| formula | space group | theory | D(E) averaged from about 0.4 eV below to about 0.4 eV above E_F [states/eV per atom] |
|---|---|---|---|
| Zn2AuMg5 | #140 | HSE06 | 0.260 |